r2SCAN+rVV10 gives InAl4Sb5 in Imm2 a K0 of 55 GPa. r²SCAN gives GdCr2Ge2C in P4/mmm a K0 of 139 GPa. r2SCAN+U gives KV3O7 in C2/m a K0 of 71 GPa. r2SCAN+rVV10 gives BiIn3Te2 in I4/mmm a K0 of 49 GPa. r2SCAN+rVV10 gives K2MgBr4 in Cmmm a K0 of 15 GPa. r²SCAN predicts that Na2Se in P63/mmc has a K0 of 28 GPa. r²SCAN gives Rh6CuGa5 in Cmmm a K0 of 214 GPa. r²SCAN predicts that Co4GaGe3 in R3 has a K0 of 172 GPa. r²SCAN gives YMn2Co4Ge6 in Cmmm a K0 of 128 GPa. r2SCAN+U gives CuMg2V2O8 in P21/c a K0 of 114 GPa. r²SCAN gives RaBa3N2F2 in Cm a K0 of 50 GPa. r²SCAN predicts that Eu3HgO in Pm-3m has a K0 of 51 GPa.